DFT results

With r²SCAN, we obtain for sample 23 of silicon contacted by amorphous Ti$_{0.50}$Si$_{0.50}$ with the Si atom at site 2 of plane 1 (adjacent to 3 Ti and 3 Si) replaced by Sn a volume increase due to the dopant of 7.82 Å3, a residual ΔE after dopant removal of 0.00090 eV and a magnitude of the residual volume change after removing the dopant of 0.053 Å3.

With r²SCAN, we obtain for the sulfur dopant replacing germanium at site 4 of atomic plane 4 (coordinated by 3 Ge and 1 Si) at the interface between Si$_{0.5}$Ge$_{0.5}$ and amorphous Ti$_{0.50}$(Si,Ge)0.50, sample 2 a volume increase due to the dopant of 3.17 Å3, a residual ΔE after dopant removal of 0.00071 eV and a magnitude of the residual volume change after removing the dopant of 0.24 Å3.

Calculations on B for Si in plane 3 (site 1, with 2 Ge and 2 Si as neighbours) at a contact of amorphous Ti0.62(Si,Ge)0.38 on Si0.5Ge0.5, sample 1 with r²SCAN yield a volume increase due to the dopant of -12.0 Å3, a residual ΔE after dopant removal of 0.00085 eV and a magnitude of the residual volume change after removing the dopant of 0.30 Å3.

With r²SCAN, we obtain for a substitutional tin impurity at the a-Ti$_{0.50}$(Si,Ge)0.50-on-Si$_{0.5}$Ge$_{0.5}$ contact (sample 13, atomic plane 2, Si site 1, first shell of 1 Ge and 3 Si) a volume increase due to the dopant of 7.38 Å3, a residual ΔE after dopant removal of 0.00048 eV and a magnitude of the residual volume change after removing the dopant of 0.029 Å3.

With r²SCAN, we obtain for B for Si in the film (site 5, with 5 Ti and 3 Si as neighbours) at a contact of amorphous Ti0.50Si0.50 on Si, sample 1 a volume increase due to the dopant of -6.78 Å3, a residual ΔE after dopant removal of 0.00073 eV and a magnitude of the residual volume change after removing the dopant of 0.13 Å3.

Calculations on sample 19 of silicon contacted by amorphous Ti$_{0.50}$Si$_{0.50}$ with the Si atom at site 4 of plane 2 (adjacent to 1 Ti and 4 Si) replaced by Ga with r²SCAN yield a volume increase due to the dopant of 1.06 Å3, a residual ΔE after dopant removal of 0.0011 eV and a magnitude of the residual volume change after removing the dopant of 0.16 Å3.

With r²SCAN, we obtain for As for Si in plane 3 (site 3, with 4 Si as neighbours) at a contact of amorphous Co0.50Si0.50 on Si, sample 2 a volume increase due to the dopant of 2.62 Å3, a residual ΔE after dopant removal of 0.00027 eV and a magnitude of the residual volume change after removing the dopant of 0.45 Å3.

Calculations on S for Si in plane 3 (site 1, with 4 Si as neighbours) at a contact of amorphous Ti0.50Si0.50 on Si, wide sample 7 with r²SCAN yield a volume increase due to the dopant of -2.69 Å3, a residual ΔE after dopant removal of 0.0018 eV and a magnitude of the residual volume change after removing the dopant of 0.26 Å3.

With r²SCAN, we obtain for a substitutional selenium impurity at the a-Ti$_{0.50}$(Si,Ge)0.50-on-Si$_{0.5}$Ge$_{0.5}$ contact (sample 11, atomic plane 1, Si site 1, first shell of 2 Ge and 2 Si) a volume increase due to the dopant of 4.70 Å3, a residual ΔE after dopant removal of 0.00084 eV and a magnitude of the residual volume change after removing the dopant of 0.31 Å3.

With r²SCAN, we obtain for the As-on-Si defect in atomic layer 1 (site 1, next to 4 Si atoms) of the Si/amorphous Y$_{0.33}$Si$_{0.67}$ junction, sample 4 a volume increase due to the dopant of 5.24 Å3, a residual ΔE after dopant removal of 0.00076 eV and a magnitude of the residual volume change after removing the dopant of 0.41 Å3.

Calculations on Ga for Si in plane 1 (site 1, with 2 Ge and 2 Si as neighbours) at a contact of amorphous Ti0.50(Si,Ge)0.50 on Si0.5Ge0.5, sample 11 with r²SCAN yield a volume increase due to the dopant of 2.15 Å3, a residual ΔE after dopant removal of -0.00015 eV and a magnitude of the residual volume change after removing the dopant of 0.42 Å3.

With r²SCAN, we obtain for an atom of carbon inserted among 1 Ti and 4 Si neighbours in a void of the amorphous Ti$_{0.50}$Si$_{0.50}$ contact film on Si (sample no. 2, site no. 3) a volume increase due to the dopant of 10.2 Å3, a residual ΔE after dopant removal of -0.013 eV and a magnitude of the residual volume change after removing the dopant of 10 Å3.

With r²SCAN, we obtain for sample 3 of silicon contacted by amorphous Hf$_{0.50}$Si$_{0.50}$ with the Si atom at site 2 of plane 2 (adjacent to 1 Hf and 4 Si) replaced by In a volume increase due to the dopant of 7.94 Å3, a residual ΔE after dopant removal of -8e-05 eV and a magnitude of the residual volume change after removing the dopant of 0.56 Å3.

With r²SCAN, we obtain for the In-on-Si defect in atomic layer 5 (site 1, next to 4 Si atoms) of the Si/amorphous Ti$_{0.50}$Si$_{0.50}$ junction, sample 10 a volume increase due to the dopant of 5.88 Å3, a residual ΔE after dopant removal of 0.00074 eV and a magnitude of the residual volume change after removing the dopant of 0.26 Å3.

With r²SCAN, we obtain for sample 23 of silicon contacted by amorphous Ti$_{0.50}$Si$_{0.50}$ with the Si atom at site 4 of plane 2 (adjacent to 2 Ti and 3 Si) replaced by Sb a volume increase due to the dopant of 8.14 Å3, a residual ΔE after dopant removal of 7e-05 eV and a magnitude of the residual volume change after removing the dopant of 0.040 Å3.

With r²SCAN, we obtain for the Se-on-Si defect in atomic layer 1 (site 1, next to 4 Si atoms) of the Si/amorphous Ni$_{0.50}$Si$_{0.50}$ junction, sample 3 a volume increase due to the dopant of 5.57 Å3, a residual ΔE after dopant removal of 0.0015 eV and a magnitude of the residual volume change after removing the dopant of 0.41 Å3.

With r²SCAN, we obtain for the Sn-on-Si defect in atomic layer 4 (site 1, next to 4 Si atoms) of the Si/amorphous Zr$_{0.50}$Si$_{0.50}$ junction, sample 2 a volume increase due to the dopant of 7.34 Å3, a residual ΔE after dopant removal of 0.00066 eV and a magnitude of the residual volume change after removing the dopant of 0.090 Å3.

With r²SCAN, we obtain for sample 7 of silicon contacted by amorphous Ti$_{0.50}$Si$_{0.50}$ with the Si atom at site 1 of plane 2 (adjacent to 1 Ti and 4 Si) replaced by Al a volume increase due to the dopant of 4.80 Å3, a residual ΔE after dopant removal of 0.00036 eV and a magnitude of the residual volume change after removing the dopant of 0.16 Å3.

With r²SCAN, we obtain for the indium dopant occupying germanium site 4 in atomic plane 3, surrounded by 1 Ti, 1 Ge and 3 Si atoms, in sample 4 of the interface between Si$_{0.5}$Ge$_{0.5}$ and amorphous Ti$_{0.33}$(Si,Ge)0.67 a volume increase due to the dopant of 6.50 Å3, a residual ΔE after dopant removal of 0.00042 eV and a magnitude of the residual volume change after removing the dopant of 0.081 Å3.

With r²SCAN, we obtain for sample 2 of silicon contacted by amorphous Y$_{0.33}$Si$_{0.67}$ with the Si atom at site 3 of plane 1 (adjacent to 2 Y and 3 Si) replaced by C a volume increase due to the dopant of -12.0 Å3, a residual ΔE after dopant removal of 0.0012 eV and a magnitude of the residual volume change after removing the dopant of 0.96 Å3.

With r²SCAN, we obtain for sample 3 of silicon contacted by amorphous Hf$_{0.50}$Si$_{0.50}$ with the Si atom at site 2 of plane 2 (adjacent to 1 Hf and 4 Si) replaced by Sn a volume increase due to the dopant of 10.1 Å3, a residual ΔE after dopant removal of 0.00013 eV and a magnitude of the residual volume change after removing the dopant of 0.12 Å3.

Calculations on arsenic substituted for silicon at site 7 (next to 2 Ti and 4 Si) in atomic layer 2 of wide sample 1 of an amorphous Ti$_{0.50}$Si$_{0.50}$ contact on silicon with r²SCAN yield a volume increase due to the dopant of 4.15 Å3, a residual ΔE after dopant removal of -0.00024 eV and a magnitude of the residual volume change after removing the dopant of 0.099 Å3.

With r²SCAN, we obtain for Si$_{0.5}$Ge$_{0.5}$ contacted by an amorphous Ti$_{0.50}$(Si,Ge)0.50 film incorporating arsenic on silicon site 2 (adjacent to 1 Ti, 2 Ge and 2 Si, sample 15) a volume increase due to the dopant of 2.92 Å3, a residual ΔE after dopant removal of 0.00053 eV and a magnitude of the residual volume change after removing the dopant of 0.53 Å3.

Calculations on the phosphorus dopant replacing germanium at site 3 of atomic plane 5 (coordinated by 2 Ge and 2 Si) at the interface between Si$_{0.5}$Ge$_{0.5}$ and amorphous Ti$_{0.50}$(Si,Ge)0.50, sample 22 with r²SCAN yield a volume increase due to the dopant of -1.38 Å3, a residual ΔE after dopant removal of 0.00044 eV and a magnitude of the residual volume change after removing the dopant of 0.21 Å3.